Simulation summary

Compound & Case & Theory & Remark & ΔE_seg (free surface) for a solute moving from a bulk Ir substitutional site onto the TaN fracture surface, negative if bound [eV] \\
\hline
interfacial W in the Ir(111)/N-TaN(0001) coincidence interface (N-terminated TaN, WC structure type) & one solute atom per 1.02 nm², matched at 16:13 surface cells, rotated by 13.9°, TaN strained by 2.7% and 2.7% & r2SCAN & not checked against measurements; an idealized interface, with no sites tried inside the TaN; the fracture surfaces are metastable & 1.09 \\